r2SCAN ΔSCF on r2SCAN+rVV10 geometries gives a C atom (in a molecule with no bond to the surface; bonded to 2 H and 2 C) of intact adsorbed Si(nPr)(OMe)3 on amorphous SiO2 with 4.1 Si-CH3 per nm² (coverage 0.69 per nm²) (remark: its lab check passed, but had no case like this; one small patch, and a learned potential made the glass) a C 1s core-level binding energy (CLBE, from the surface's pre-adsorption vacuum level, aligned to one measured peak) of 289.59 eV.
r2SCAN ΔSCF on r2SCAN+rVV10 geometries gives a C atom (in C2H6NSi; bonded to 3 H and N; one of 2 alike) of reacted SiH3(NMe2) (split into C2H7NSi (on Ru) and 2 × H (on Ru)) on Ru(0001), with a quarter layer of O in hcp hollows (2×2) (coverage 0.99 per nm²) (remark: its lab check passed, but had no case like this; other products may be lower; the hole is probably overscreened in this small cell) a C 1s binding energy (referenced to the Fermi level, calibrated to one measured line) of 285.92 eV.
RPBE ΔSCF on r2SCAN+rVV10 geometries predicts that a C atom (bonded to 2 O and C, and to Rh of the surface) of intact adsorbed CF3COOH on bare Rh(111) slab (areal coverage of 1.01 per square nanometer) (remark: its lab check passed, but had no case like this) has a C 1s binding energy (referenced to the Fermi level, calibrated to one measured line) of 286.32 eV.
r2SCAN ΔSCF on r2SCAN+rVV10 geometries predicts that a C atom (in C6H15O3Si; bonded to 2 H, O and C; one of 3 alike) of the adsorbed product of the step O-H* + Si(OEt)4 → O-Si(OEt)3* + EtOH on hydroxylated α-Al2O3(0001) surface with 15.3 bridging OH groups per nm² (areal coverage of 0.73 per square nanometer) (remark: its lab check passed, but had no case like this; the product may have lower forms) has a C 1s core-level binding energy (CLBE, from the surface's pre-adsorption vacuum level, aligned to one measured peak) of 291.33 eV.
HSE06 ΔSCF on r2SCAN+rVV10 geometries predicts that a C atom (bonded to 2 H and 2 C; C-C 1.52 to 1.53 Å) of intact adsorbed BuPO3H2 on hydroxylated m-HfO2(-111) with terminal and bridging OH coverages of 2.3 and 2.3 nm⁻² (areal coverage of 0.76 per square nanometer) (remark: its lab check passed, but had no case like this; at best metastable, as a reacted form is lower) has a C 1s core-level binding energy (CLBE, from the surface's pre-adsorption vacuum level, aligned to one measured peak) of 289.66 eV.
PBEsol ΔSCF on r2SCAN+rVV10 geometries predicts that a C atom (bonded to 2 H, O and C) of intact adsorbed EtOH on bare Mo(110) slab (areal coverage of 0.89 per square nanometer) has a C 1s binding energy (referenced to the Fermi level, calibrated to one measured line) of 286.61 eV.